Simulation summary

Calculations on [Pt(C$_3$H$_4$N$_2$)(OH)$_4$(H$_2$O)] in water (octahedral, singlet, ligand bound by 1 ring N, protonated at ring N; ligand, in any protonation state: imidazole) with B3LYP-D4/C-PCM with no outer waters yield a bond length d(Pt–N) to the ligand's ring donor atom of 2.043 Å, a shortest Pt–O(hydroxide) distance of 1.967 Å, a longest Pt–OH bond length of 2.018 Å and a Pt–O$_w$ bond distance of 2.110 Å.